DFT results

When monoclinic BiSb3Te6 (0 1 0) in Cm (8.5 Å film) is calculated with DFT-PBEsol, the ⟨dNN⟩ is 2.837 angstrom, the slab thickness between the outermost nuclei is 7.435 angstrom and the shortest interatomic distance is 2.788 angstrom.
We ran DFT-PBE on wurtzite copper monochloride (11-20) in P63mc (7.7 Å film) and found that its ⟨dNN⟩ is 2.277 angstrom, its slab thickness between the outermost nuclei is 6.022 angstrom and its shortest interatomic distance is 2.245 angstrom.